Simulation summary

compound  theory  electrons per atom (filled shells, Ni 3d)  band centre from the Fermi level (filled shells, Ni 3d) [eV]  electrons per atom (filled shells, Si 3p)  band centre from the Fermi level (filled shells, Si 3p) [eV]
orthorhombic dinickel silicide  r2SCAN meta-GGA  8.9  -2.56  3.1  -5.16